Simulation summary

Compound, Symmetry, Case, Theory, Remark, Result
"m-ZrO2 (-111) slab in vacuum (P21/c, 6 cation layers)", -, "Gd-doped in the first subsurface cation layer, 2 Gd on Zr sites and 1 oxygen vacancy per 44 Å², unpassivated", r2SCAN+rVV10, not checked against measurements; includes a move of the O vacancy to the surface, distance from the O vacancy to the nearest Gd atom 4.60 Å
4H-SiC, -, "F_i defect, 4H polytype, +1 charge state, free-carrier scattering neglected, directionally averaged", r2SCAN + T-matrix and Boltzmann transport, "this method missed its lab check on dopants that give free carriers; the defect's scattering is probably a little low; rough, as an atom is too loosely held to be harmonic", "phononic thermal conductivity at room temperature with 1 × 10¹⁷ defects per cubic centimeter 428 W/m·K; kL (300 K, defect conc. 1e18 cm⁻³) 423 W/m·K; lattice thermal conductivity at room temperature for a defect concentration of 1 × 10¹⁹ cm⁻³ 382 W/m·K; lattice thermal conductivity (LTC) with 1 × 10^20 defects/cm^3 at room temperature 247 W/m·K; κL at room temperature with 1 × 10²¹ defects/cm³ 105 W/m·K"
the reaction SiHCl3* → SiHCl2* + Cl* on Si-terminated Mo3Si(110) precovered with 14.8 F per nm², -, 1.35 nm² cell, harmonic transition-state theory on RPBE//rev-vdW-DF2, "the surface itself rearranges; the layer rearranges into a lower form than its reference; the layer has a lower arrangement that the search missed; the barrier may be too high, as the path starts above the reactants' lowest state; counts from the reactant's rearranged layer; the top may be too high, as its layer is in a higher form than the reactant's; may include a further rebuilding of the surface; a lower path may have been missed; the reactant is unbound in this method, so this means little", log10 k_fwd (s⁻¹) at 200 °C -41.7; log10 k_fwd (s⁻¹) at 300 °C -32.5; log10 k_fwd (s⁻¹) at 400 °C -26.0
W vacancy near the interface of amorphous HfO2 on monolayer WSe2, -, "3.2 Å inside the 1L-WSe2 from interface 1, site with 6 bonds to Se", TASK, one site in one model; one charge is only metastable; the carrier is trapped on other atoms nearby; the defect moves or rebonds away from this site; the same calculation in HSE06 missed its lab check, trap level Et(0/-1) measured from EV of the WSe2 monolayer -0.21 eV
"Cl-substituted rutile GeO2(110) (initially bare, 3.7 O/nm² replaced, 2 Cl per O)", -, "removal of one surface atom as GeCl4(g), 1.07 nm² surface cell", RPBE//r2SCAN+rVV10, not checked against measurements; an upper bound; sensitive to the slab's thickness, "ΔE_removal at the most favorable site found, with any ligands drawn from the surface -1.93 eV"
amorphous phase of In-Ga-Zn-O with 2:3:1 cation stoichiometry, -, "O atom (bonded to 1 In, 1 Ga and 1 Zn; 3.39 Å from the defect) at an O vacancy (charge 0; the missing O was bonded to 2 Ga and 1 Zn; nearest metals Ga at 1.5 Å, Zn at 1.8 Å, In at 2.5 Å, Ga at 3.0 Å and Zn at 3.2 Å)", HSE06 on r2SCAN geometries, such values missed their lab check; a learned potential made the glass, nuclear quadrupole coupling constant C_Q of ¹⁷O 1.87 MHz
N out-diffusion at the stepped Ir(211) surface, -, "5.5 N/nm² adlayer (4 per cell), initial state: weakest-bound atom at its most stable site up to 2.15 Å deep, final state: at its most stable surface site, others adsorbed throughout", BEEF-vdW on rescaled rev-vdW-DF2 geometries, not checked against measurements, "energy barrier for the entire pathway, neglecting zero-point vibrational energy 0.36 eV"
amorphous In-Zn oxide (In:Zn = 5:1), -, "In atom (bonded to 5 O at 2.05 to 2.19 Å), defect-free, quenched sample 7", r2SCAN with semicore states, "such values missed their lab check, which had only other elements; a learned potential made the glass; the sign means little, as η is near 1", C_Q(¹¹⁵In) 180 MHz
HfSiO4, I41/amd, "Cl on O's site next to a vacancy of O, in the lowest form on its migration path", r²SCAN, not checked against measurements, "relaxation volume of the defect with charge +1, electron chemical potential at the VBM 5.7 Å³; ΔV_rel (q = +1, EF = EC) 9.7 Å³"
beta-Si3N4, P63/m, "Ti_Si-Mg_Si, μ_tot(q = -1) = 1 μB, μ_tot(q = -2) = 0 μB", HSE06, such energies were too low in their lab check, "classical (Franck-Condon) emission energy for radiative electron capture at charge -1 3.54 eV; vertical excitation energy from the VBM to the defect level, initial charge state -1 2.23 eV"
the reaction SiCl2SiCl3* → SiCl3* + SiCl2* on Si/Ti-terminated Ti5Si3(0001), -, -, harmonic transition-state theory on RPBE//rev-vdW-DF2, the program warned about an electronic state, "log10 k_fwd (s⁻¹) at 200 °C 6.8; log10 k_fwd (s⁻¹) at 300 °C 7.7; log10 k_fwd (s⁻¹) at 400 °C 8.4; 300 °C reverse rate constant per site at unit coverages, log10(k/s⁻¹) -5.3"
the reaction PtF6(g) + 1/2 B2H6(g) → Pt(s) + BF3(g) + 3 HF(g), -, -, rev-vdW-DF2, "this method missed its lab check, putting depositions too far uphill", ΔE_elec of reaction -11.71 eV; reaction free energy at 200 °C with each gas at 1 bar -13.27 eV; reaction free energy at 300 °C with each gas at 1 bar -13.60 eV; reaction free energy at 400 °C with each gas at 1 bar -13.94 eV
"La-V co-doped m-Hf0.5Zr0.5O2 (P21/c), 9.38 cat% La and 9.38 cat% V", -, "fully relaxed, single Hf13Zr13La3V3O64 SQS", r2SCAN+rVV10, not checked against measurements, smallest pseudocubic lattice constant 5.140 Å; middle pseudocubic lattice parameter 5.193 Å; length of the longest pseudocubic cell edge 5.379 Å
zinc-blende AlP, F-43m, "interstitial H, charge -1, no free-carrier scattering, 1e20 defects/cm³", r2SCAN + T-matrix and Boltzmann transport, this method missed its lab check on dopants that give free carriers; the defect's scattering is probably a little low, mean defect scattering rate of 1 THz phonons 0.26 ns⁻¹; mean defect scattering rate of 1.5 THz phonons 2.6 ns⁻¹; mean defect scattering rate of 2 THz phonons 60 ns⁻¹; mean defect scattering rate of 3 THz phonons 86 ns⁻¹; mean defect scattering rate of 4 THz phonons 90 ns⁻¹; mean defect scattering rate of 6 THz phonons 45 ns⁻¹
baddeleyite-type HfO2, -, "W_Hf-S_O, charge +1, spin 1/2, on the O site with 4 Hf at a mean 2.20 Å, about C1 symmetry, nucleus: O with 1 W at 1.95 Å and 2 Hf at 2.10 Å, 1.95 Å from the atom with the most spin", PBEsol on HSE06 geometries, "the sign means little, as η is near 1", nuclear quadrupole coupling constant of ¹⁷O -1.79 MHz
the reaction TiCp2* + H* → Ti(Cp)* + CpH* on Si-terminated C49-TiSi2(021) (axes a < c < b), -, -, rev-vdW-DF2, "this method missed its lab check; the surface itself rearranges; the saddle is only one stage's, and another may be higher; DFT didn't follow the whole path", "ETS − EIS, with the reactants adsorbed separately as the initial state 1.02 eV"
reaction TiCpCl3* → TiCl3* + (Cp)* on Al-terminated γ-TiAl(110) precovered with 7.3 CH3 per nm², -, surface cell area 1.37 nm², harmonic transition-state theory on optB88-vdW//rev-vdW-DF2, "the same calculation in rev-vdW-DF2 missed its lab check on clean surfaces' barriers; the surface itself rearranges; the layer rearranges into a lower form than its reference; the saddle has no imaginary mode on a rigid slab; the program warned about an electronic state; counts from the reactant's rearranged layer; a lower path may have been missed; DFT didn't follow the whole path; may be too fast, as any rise to the separated fragments isn't counted", log10 k_fwd (s⁻¹) at 200 °C -4.2; log10 k_fwd (s⁻¹) at 300 °C -1.0; log10 k_fwd (s⁻¹) at 400 °C 1.1
ordered Mg0.5Zn0.5O, Pmc21, "K_Mg defect, alloy with ordered site occupancies", r2SCAN with HSE06 band edges, a further charge may be stable; this method missed its lab check, q_max (stable charge states) 0.00 e; lower end of the stable charge-state range -1 e
(001)-oriented anatase TiO2 after surface hydroxylation (4.7 × 10¹⁴ terminal OH groups/cm²), -, "surface Ti atom (bonded to 5 O, and to N of the adsorbate; 1.5 Å below the adsorbate-free surface's top heavy atom) beside intact adsorbed trimethyl(pyrrolidino)silane, surface coverage 0.78 nm⁻²", HSE06 ΔSCF on r2SCAN+rVV10 geometries, "its lab check passed, but had no case like this; the real surface's full reconstruction is left out; its calibration, in a metal, may not carry over; at best metastable, as a reacted form is lower; less sure for a transition metal in a compound", "Ti 2p3/2 binding energy (referenced to the vacuum level of the adsorbate-free surface, calibrated to one measured line) 463.59 eV"
monoclinic Ga2O3, -, "Tc atom occupying a Ga lattice site, charge +3, spin 1/2, on the Ga site with 4 O at a mean 1.84 Å, about Cs symmetry, nucleus: Ga with 6 O at 1.87 to 2.18 Å, 3.35 Å from the atom with the most spin", PBEsol on HSE06 geometries, -, e²qQ/h for ⁶⁹Ga 7.81 MHz; Voronoi spin population of the atom 0.003 electrons
HfAl2O5 glass, -, "one triplet O2 molecule, at one cell's bottleneck, in a ring of 3 Al, 1 Hf and 4 O atoms, centred 1.84 Å from the nearest atom of the undisturbed glass, closest contact O to O 2.11 Å", PBE0-D3(BJ) on r2SCAN+rVV10 geometries, "not checked against measurements; a learned potential made the glass; bonds of the glass change; the search can miss sites where the gas takes an electron or reacts; for the intact gas, which may also react with the glass; the gas is partly an ion, which semilocal DFT favours; some of the gas's spin passes to the glass; another electronic state may be lower; a lower path may be missing", "bottleneck energy of the easiest permeation path through the glass, relative to the permeant in vacuum 4.00 eV; energy barrier for diffusion along the easiest path through the glass (highest point minus lowest-energy site) 3.19 eV"
the reaction Ru(cymene)(chd)* → Ru(chd)* + cymene* on Ru(10-15) precovered with 5.9 NH per nm², -, "1.69 nm² cell, chd: 1,3-cyclohexadiene, cymene: p-cymene", RPBE//rev-vdW-DF2, "the barrier may be far too high, as the path may not begin at the reactant's lowest pose; the layer rearranges into a higher form than its reference, and a lower one may exist; the search may have missed a lower arrangement of the layer; the clean surface was searched harder than the layer", "transition-state energy relative to that on the clean surface, both referenced to the gas phase 3.84 eV"
"the aqueous cleavage of the Ga-O bond of Ga(OH)2(H2O)-OSn(OH)3 (a cluster model of an oxide of In, Ga, Zn or Sn, such as IGZO or ITO) by water", -, "3 further explicit waters, in pure water, hydrolysis", ωB97M-V/SMD//B3LYP-D4, "this method missed its lab check; the metal has fewer neighbors than in many solids, so may react far more easily than its film; the metal may hold too few waters; ωB97M-V's barriers on metals are below measured ones; forms with a further bridge, which can be much lower, were left out", "free energy of activation ΔG_act (25 °C, max. rise from reactants or any prior minimum) 33.4 kJ mol⁻¹; log10 k (Eyring, per bond, k in s⁻¹, 25 °C, pure water) 6.9"
zinc-blende GaP, F-43m, "Te on P's site next to a vacancy of Ga, charge -1, spin 1/2, about Cs symmetry, nucleus: Ga with 4 P at 2.33 to 2.39 Å, 5.88 Å from the atom with the most spin, mean of 2 alike", DD-PBE0 on HSE06 geometries, the isotropic part lacks core polarization, isotropic hf interaction constant a of ⁶⁹Ga 18.8 MHz; ⁶⁹Ga anisotropic hyperfine parameter b (A∥ = a + 2b) 3.85 MHz